At the HISS level, Va$_\text{O}^{×}$ in Ba$_{2}$FeBiO$_{6}$ (space group I4/mmm) (calculated in a cell of 30 atoms) (remark: not the ground state) shows a net spin moment of the cell of 12.72 μB and a largest spin moment on one atom of 3.941 μB.